Simulation summary

## orthorhombic Zr2Sc4VTe2 in Amm2, #38
r²SCAN results
calculated band gap: 0.00 eV